bulk CuCl in F-43m, etch reaction CuCl(s) + C2H6(g) → Cu(C2H5)(g) + HCl(g); RPBE//r2SCAN+rVV10 (remark: only r2SCAN+rVV10 has a lab check's verdict); overall reaction energy per atom removed: 2.67 eV